DFT results

crystal & symmetry & method & result \\
\hline
TaNb$_3$N$_4$ & P3m1 & LDA & a-axis lattice constant 2.944 angstrom; cell length c 11.14 angstrom; crystallographic density D$_x$ 10.25 g/cm^3; mean nearest-neighbor separation 2.181 angstrom; minimum distance from Nb to its nearest neighbors 2.172 angstrom; maximum first-shell Nb–neighbour separation r$_{max}$ 2.248 angstrom \\
HfZrTiO$_6$ & P3m1 & r²SCAN & a-axis lattice constant 3.541 angstrom; cell length c 8.539 angstrom; crystallographic density D$_x$ 7.407 g/cm^3; mean nearest-neighbor separation 2.113 angstrom \\
Bi$_4$Sb$_2$Te$_5$Se & P3m1 & PBE+D3(BJ) & a-axis lattice constant 4.347 angstrom; cell length c 23.49 angstrom; crystallographic density D$_x$ 7.758 g/cm^3; mean nearest-neighbor separation 3.053 angstrom; minimum distance from Bi to its nearest neighbors 2.990 angstrom; maximum first-shell Bi–neighbour separation r$_{max}$ 3.250 angstrom \\
TiWO$_5$ & Pmn2$_1$ & GGA-PBEsol & a-axis lattice constant 3.792 angstrom; unit-cell parameter b 3.852 angstrom; cell length c 12.56 angstrom; crystallographic density D$_x$ 5.644 g/cm^3; mean nearest-neighbor separation 1.814 angstrom \\